Calculated properties

formula, case, functional, remark, result
amorphous In-Ga mixed oxide with a molar In-to-Ga ratio of 1:5, "Ga atom (bonded to 4 O; 3.85 Å from the defect) at an O vacancy (charge 0; the missing O was bonded to 1 In and 2 Ga; nearest metals Ga at 1.3 Å, Ga at 1.8 Å, In at 2.4 Å, Ga at 3.3 Å and Ga at 3.6 Å)", r²SCAN, not checked against measurements; a learned potential made the glass; with the core hole its sign may differ, "Ga 1s XPS binding energy shift (initial-state approximation) referenced to the mean of all Ga sites in the defect-free film -0.13 eV; initial-state contribution to the Ga 1s binding energy shift, referenced to the same atom with no defect present -0.01 eV"
amorphous In-Ga oxide (In:Ga = 2:1), "Ga atom (bonded to 6 O; to 5 O without the defect; 2.41 Å from the defect) at interstitial H (charge +1; as a hydroxyl; nearest metals Ga at 2.4 Å, In at 2.6 Å, Ga at 2.9 Å, In at 2.9 Å and In at 3.1 Å)", r²SCAN, "not checked against measurements; a learned potential made the glass; without the cell's charged background, about 0.2 eV higher per unit of positive charge; with the core hole its sign may differ", "Ga 1s XPS binding energy shift (initial-state approximation) referenced to the mean of all Ga sites in the defect-free film 0.16 eV; initial-state contribution to the Ga 1s binding energy shift, referenced to the same atom with no defect present 0.26 eV"
amorphous In-Ga mixed oxide with a molar In-to-Ga ratio of 1:2, "Ga atom (bonded to 4 O; 2.41 Å from the defect) at an O vacancy (charge +2; the missing O was bonded to 1 In and 2 Ga; nearest metals Ga at 2.4 Å, In at 2.5 Å, Ga at 2.5 Å, In at 3.1 Å and Ga at 3.6 Å)", r²SCAN, "not checked against measurements; a learned potential made the glass; includes a lasting rearrangement of the glass; without the cell's charged background, about 0.2 eV higher per unit of positive charge; with the core hole its sign may differ", "Ga 1s XPS binding energy shift (initial-state approximation) referenced to the mean of all Ga sites in the defect-free film 0.20 eV; initial-state contribution to the Ga 1s binding energy shift, referenced to the same atom with no defect present 0.31 eV"
amorphous In-Ga-Zn-O (In:Ga:Zn = 1:1:2), "Ga atom (bonded to 4 O; 3.51 Å from the defect) at an O vacancy holding one H (charge -1; as H on metal; the missing O was bonded to 1 In, 1 Ga and 2 Zn; nearest metals In at 1.7 Å, Zn at 2.1 Å, Zn at 2.2 Å, Ga at 2.6 Å and Ga at 3.5 Å)", r²SCAN, "not checked against measurements; a learned potential made the glass; metals trap two of the electrons, and in HSE06 such forms are almost never as stable as charge +1; without the cell's charged background, about 0.2 eV higher per unit of positive charge; with the core hole its sign may differ", "Ga 1s XPS binding energy shift (initial-state approximation) referenced to the mean of all Ga sites in the defect-free film 0.70 eV; initial-state contribution to the Ga 1s binding energy shift, referenced to the same atom with no defect present 0.12 eV"
amorphous In-Ga-Zn-O (In:Ga:Zn = 1:4:1), "Ga atom (bonded to 4 O; 1.93 Å from the defect) at an O vacancy (charge +2; the missing O was bonded to 1 In, 2 Ga and 1 Zn; nearest metals Ga at 1.9 Å, Zn at 2.2 Å, In at 2.3 Å, Ga at 2.4 Å and Ga at 3.5 Å)", r²SCAN, "not checked against measurements; a learned potential made the glass; includes a lasting rearrangement of the glass; without the cell's charged background, about 0.2 eV higher per unit of positive charge; with the core hole its sign may differ", "Ga 1s XPS binding energy shift (initial-state approximation) referenced to the mean of all Ga sites in the defect-free film 0.10 eV; initial-state contribution to the Ga 1s binding energy shift, referenced to the same atom with no defect present 0.11 eV"
amorphous Ga-Zn oxide (Ga:Zn = 2:1), "Ga atom (bonded to 4 O; 2.35 Å from the defect) at an O vacancy holding two H (charge +2; as one H on metal and a hydroxyl; the missing O was bonded to 2 Ga and 1 Zn; nearest metals Ga at 1.7 Å, Zn at 2.0 Å, Ga at 2.5 Å, Zn at 2.9 Å and Ga at 3.1 Å)", r²SCAN, "not checked against measurements; a learned potential made the glass; includes a lasting rearrangement of the glass; without the cell's charged background, about 0.2 eV higher per unit of positive charge; with the core hole its sign may differ", "Ga 1s XPS binding energy shift (initial-state approximation) referenced to the mean of all Ga sites in the defect-free film 0.07 eV; initial-state contribution to the Ga 1s binding energy shift, referenced to the same atom with no defect present 0.42 eV"
amorphous In-Ga-Zn oxide (In:Ga:Zn = 1:3:2), "Ga atom (bonded to 4 O; 3.95 Å from the defect) at interstitial H (charge -1; as a hydroxyl; nearest metals Zn at 2.6 Å, Zn at 2.7 Å, Ga at 2.7 Å, In at 2.8 Å and Ga at 2.9 Å)", r²SCAN, "not checked against measurements; a learned potential made the glass; metals trap two of the electrons, and in HSE06 such forms are almost never as stable as charge +1; without the cell's charged background, about 0.2 eV higher per unit of positive charge; with the core hole its sign may differ", "Ga 1s XPS binding energy shift (initial-state approximation) referenced to the mean of all Ga sites in the defect-free film -0.04 eV; initial-state contribution to the Ga 1s binding energy shift, referenced to the same atom with no defect present 0.04 eV"
amorphous In-Ga-Zn oxide (In:Ga:Zn = 1:3:6), "Ga atom (with a share of the trapped electrons; neighbours O at 1.85, 1.88 and 1.90 Å; nearest metal Zn at 2.38 Å; 2.46 Å from the defect) at an O vacancy holding one H (charge -1; as H on metal; the missing O was bonded to 2 Ga and 1 Zn; nearest metals Ga at 1.7 Å, Zn at 1.9 Å, Ga at 2.5 Å, Zn at 3.2 Å and Ga at 3.3 Å)", r²SCAN, "not checked against measurements; a learned potential made the glass; it may ionize in a larger cell; metals trap two of the electrons, and in HSE06 such forms are almost never as stable as charge +1; without the cell's charged background, about 0.2 eV higher per unit of positive charge; with the core hole its sign may differ", "Ga 1s XPS binding energy shift (initial-state approximation) referenced to the mean of all Ga sites in the defect-free film -0.53 eV; initial-state contribution to the Ga 1s binding energy shift, referenced to the same atom with no defect present -0.06 eV"
amorphous Ga-Zn mixed oxide with a molar Ga-to-Zn ratio of 1:1, "Ga atom (bonded to 4 O; 3.34 Å from the defect) at an O vacancy holding one H (charge +1; as H on metal; the missing O was bonded to 2 Ga and 1 Zn; nearest metals Ga at 1.8 Å, Ga at 1.9 Å, Zn at 2.6 Å, Zn at 2.9 Å and Ga at 3.3 Å)", r²SCAN, "not checked against measurements; a learned potential made the glass; without the cell's charged background, about 0.2 eV higher per unit of positive charge; with the core hole its sign may differ", "Ga 1s XPS binding energy shift (initial-state approximation) referenced to the mean of all Ga sites in the defect-free film 0.52 eV; initial-state contribution to the Ga 1s binding energy shift, referenced to the same atom with no defect present 0.10 eV"
amorphous In-Ga-Zn-O (In:Ga:Zn = 3:1:1), "Ga atom (bonded to 4 O; 3.26 Å from the defect) at an O vacancy holding one H (charge -1; as H on metal; the missing O was bonded to 2 In and 2 Zn; nearest metals Zn at 1.7 Å, Zn at 1.9 Å, In at 2.4 Å, Zn at 2.5 Å and Ga at 3.2 Å)", r²SCAN, "not checked against measurements; a learned potential made the glass; it may ionize in a larger cell; metals trap two of the electrons, and in HSE06 such forms are almost never as stable as charge +1; includes a lasting rearrangement of the glass; without the cell's charged background, about 0.2 eV higher per unit of positive charge; with the core hole its sign may differ", "Ga 1s XPS binding energy shift (initial-state approximation) referenced to the mean of all Ga sites in the defect-free film 0.23 eV; initial-state contribution to the Ga 1s binding energy shift, referenced to the same atom with no defect present 0.14 eV"
amorphous Ga-Zn oxide (Ga:Zn = 5:1), "Ga atom (bonded to 5 O; 3.54 Å from the defect) at interstitial H (charge +1; as a hydroxyl; nearest metals Ga at 2.4 Å, Ga at 2.4 Å, Ga at 2.8 Å, Zn at 2.9 Å and Ga at 3.0 Å)", r²SCAN, "not checked against measurements; a learned potential made the glass; without the cell's charged background, about 0.2 eV higher per unit of positive charge; with the core hole its sign may differ", "Ga 1s XPS binding energy shift (initial-state approximation) referenced to the mean of all Ga sites in the defect-free film 0.25 eV; initial-state contribution to the Ga 1s binding energy shift, referenced to the same atom with no defect present 0.09 eV"
amorphous In-Ga-Zn-O (In:Ga:Zn = 1:2:1), "Ga atom (bonded to 4 O; 3.09 Å from the defect) at interstitial H (charge +1; as a hydroxyl; nearest metals Ga at 2.5 Å, Zn at 2.5 Å, Zn at 2.6 Å, In at 2.8 Å and Ga at 3.0 Å)", r²SCAN, "not checked against measurements; a learned potential made the glass; without the cell's charged background, about 0.2 eV higher per unit of positive charge; with the core hole its sign may differ", "Ga 1s XPS binding energy shift (initial-state approximation) referenced to the mean of all Ga sites in the defect-free film 0.29 eV; initial-state contribution to the Ga 1s binding energy shift, referenced to the same atom with no defect present -0.07 eV"
amorphous Ga2O3, "Ga atom (bonded to 5 O; 2.42 Å from the defect) at interstitial H (charge -1; as a hydroxyl; nearest metals Ga at 2.4 Å, Ga at 2.4 Å, Ga at 2.9 Å, Ga at 3.3 Å and Ga at 3.4 Å)", r²SCAN, "not checked against measurements; a learned potential made the glass; metals trap two of the electrons; includes a lasting rearrangement of the glass; without the cell's charged background, about 0.2 eV higher per unit of positive charge; with the core hole its sign may differ", "Ga 1s XPS binding energy shift (initial-state approximation) referenced to the mean of all Ga sites in the defect-free film 0.12 eV; initial-state contribution to the Ga 1s binding energy shift, referenced to the same atom with no defect present 0.19 eV"
amorphous In-Ga-Zn-O (In:Ga:Zn = 2:1:2), "Ga atom (bonded to 4 O; 3.55 Å from the defect) at interstitial H (charge -1; as a hydroxyl; nearest metals Zn at 2.4 Å, Zn at 2.5 Å, In at 2.7 Å, In at 2.9 Å and In at 3.0 Å)", r²SCAN, "not checked against measurements; a learned potential made the glass; it may ionize in a larger cell; metals trap two of the electrons, and in HSE06 such forms are almost never as stable as charge +1; includes a lasting rearrangement of the glass; without the cell's charged background, about 0.2 eV higher per unit of positive charge; with the core hole its sign may differ", "Ga 1s XPS binding energy shift (initial-state approximation) referenced to the mean of all Ga sites in the defect-free film 0.04 eV; initial-state contribution to the Ga 1s binding energy shift, referenced to the same atom with no defect present -0.09 eV"
amorphous In-Ga-Zn-O (In:Ga:Zn = 3:2:1), "Ga atom (bonded to 5 O; to 4 O without the defect; 2.61 Å from the defect) at interstitial H (charge +1; as a hydroxyl; nearest metals Ga at 2.5 Å, In at 2.6 Å, Ga at 2.6 Å, In at 2.7 Å and In at 2.8 Å)", r²SCAN, "not checked against measurements; a learned potential made the glass; without the cell's charged background, about 0.2 eV higher per unit of positive charge; with the core hole its sign may differ", "Ga 1s XPS binding energy shift (initial-state approximation) referenced to the mean of all Ga sites in the defect-free film -0.18 eV; initial-state contribution to the Ga 1s binding energy shift, referenced to the same atom with no defect present 0.00 eV"
amorphous In-Ga-Zn-O (In:Ga:Zn = 2:3:1), "Ga atom (neighbours O at 1.83, 1.86 and 1.89 Å; H at 1.62 Å; nearest metal Ga at 2.81 Å; 1.62 Å from the defect) at an O vacancy with one H 3.4 Å away (charge -1; as H on metal; the missing O was bonded to 2 In, 1 Ga and 1 Zn; the metals nearest to the vacant site are In at 1.5 Å, In at 1.8 Å, In at 2.6 Å, In at 2.8 Å and Ga at 3.4 Å)", r²SCAN, "not checked against measurements; a learned potential made the glass; metals trap two of the electrons, and in HSE06 such forms are almost never as stable as charge +1; without the cell's charged background, about 0.2 eV higher per unit of positive charge; with the core hole its sign may differ", "Ga 1s XPS binding energy shift (initial-state approximation) referenced to the mean of all Ga sites in the defect-free film 0.07 eV; initial-state contribution to the Ga 1s binding energy shift, referenced to the same atom with no defect present 0.24 eV"
amorphous In-Ga-Zn-O (In:Ga:Zn = 3:1:2), "Ga atom (bonded to 4 O; 2.62 Å from the defect) at an O vacancy with one H 2.1 Å away (charge -1; as H on metal; the missing O was bonded to 3 In; the metals nearest to the vacant site are In at 1.8 Å, In at 2.1 Å, In at 2.5 Å, In at 3.7 Å and In at 3.7 Å)", r²SCAN, "not checked against measurements; a learned potential made the glass; the structure isn't a minimum in HSE06; it may ionize in a larger cell; metals trap two of the electrons, and in HSE06 such forms are almost never as stable as charge +1; without the cell's charged background, about 0.2 eV higher per unit of positive charge; with the core hole its sign may differ", "Ga 1s XPS binding energy shift (initial-state approximation) referenced to the mean of all Ga sites in the defect-free film -0.23 eV; initial-state contribution to the Ga 1s binding energy shift, referenced to the same atom with no defect present 0.01 eV"
amorphous InGaZnO4 generated with a cooling rate of 3 K/ps, "Ga atom (neighbours O at 1.82, 1.84, 1.88 and 1.88 Å; nearest metal Ga at 3.08 Å), undefected host, quenched structure no. 6", r²SCAN, not checked against measurements; a learned potential made the glass, Ga 1s XPS binding energy shift (initial-state approximation) referenced to the mean of all Ga sites in the defect-free film 0.15 eV
amorphous Ga-Zn mixed oxide with a molar Ga-to-Zn ratio of 1:2, "Ga atom (bonded to 4 O; 2.89 Å from the defect) at an O vacancy holding two H (charge +2; as one H on metal and a hydroxyl; the missing O was bonded to 1 Ga and 3 Zn; nearest metals Zn at 1.7 Å, Zn at 2.0 Å, Zn at 2.9 Å, Ga at 3.0 Å and Zn at 3.1 Å)", r²SCAN, "not checked against measurements; a learned potential made the glass; includes a lasting rearrangement of the glass; without the cell's charged background, about 0.2 eV higher per unit of positive charge; with the core hole its sign may differ", "Ga 1s XPS binding energy shift (initial-state approximation) referenced to the mean of all Ga sites in the defect-free film -0.24 eV; initial-state contribution to the Ga 1s binding energy shift, referenced to the same atom with no defect present -0.07 eV"